Calculations on Cs6Pb3SnTe (P6_3mc, #186) (start: r²SCAN) with derived from DFT (r2SCAN) yield an Eg (r2SCAN starting point of G0W0) of 1.21 eV.
Calculations on CdSn2As (P-3m1, #164) with r2SCAN+rVV10 yield an atomic volume of 30.4 Å^3/atom.